Task: estimate the PET-OMAD-S (machine-learned potential) result for rock-salt hafnium carbide (Fm-3m) (remark: without LO-TO splitting).
Answer: highest Γ-point phonon frequency 401 1/cm

Q: What does DFT-r2SCAN give for lautite (CuAsS) (Pnma) (remark: without LO-TO splitting)?
A: The highest Γ-point phonon frequency is 371 1/cm.

Task: estimate the DFT-PBEsol result for SmSb2O4Br (P4/mmm) (remark: without LO-TO splitting).
Answer: highest Γ-point phonon frequency 511 1/cm

Q: What does MACE-MPA-0 (machine-learned potential) give for Sr2Mn3As2O2 (I-4m2) (remark: without LO-TO splitting)?
A: The highest Γ-point phonon frequency is 357 1/cm.